DFT results

The (001) surface of Al4Ti (space group Immm) (21.1 Å film) was studied in DFT-PBE, where its surface energy equals 1.30 J/m². The (11-20) surface of Sc3AlN4 (space group R-3m) (6.3 Å film) was studied in DFT-PBE, where its surface energy equals 2.33 J/m². The (100) surface of Li2GeO3 (lithium metagermanate) (space group Cmc21) (9.7 Å film) was studied in DFT-r2SCAN, where its surface energy equals 0.66 J/m². Within DFT-r2SCAN, the (110) surface of hieratite (KSF) (11.4 Å film) is found to have a surface energy of 0.23 J/m².